Calculated properties

[r²SCAN+rVV10] La9O5Sb5 (P4/n): product of resistivity and electron mean free path along the least favourable axis = 101 ×10⁻¹⁶ Ω m²
[r2SCAN] La2RuSi3 (Fmmm): product of resistivity and electron mean free path along the least favourable axis = 28.0 ×10⁻¹⁶ Ω m²
[r2SCAN] HfMoGa (Imma): product of resistivity and electron mean free path along the least favourable axis = 13.8 ×10⁻¹⁶ Ω m²
[r2SCAN] Li2Ag2Cl5 (Ima2): product of resistivity and electron mean free path along the least favourable axis = 100 ×10⁻¹⁶ Ω m²
[r2SCAN] P3SiZr2 (P-4m2): product of resistivity and electron mean free path along the least favourable axis = 77.5 ×10⁻¹⁶ Ω m²
[r2SCAN] Cu10MgSc (Pmmm): product of resistivity and electron mean free path along the least favourable axis = 13.9 ×10⁻¹⁶ Ω m²
[r2SCAN] C2Cr2Sc (Fddd): product of resistivity and electron mean free path along the least favourable axis = 34.9 ×10⁻¹⁶ Ω m²
[r2SCAN] Ba3Ca2Mg7 (R-3m): product of resistivity and electron mean free path along the least favourable axis = 29.9 ×10⁻¹⁶ Ω m²